Simulation summary

triclinic Hg8Cd7RuTe8Se8 (No. 1) | r2SCAN+rVV10 | enthalpy of formation: -0.3 eV/atom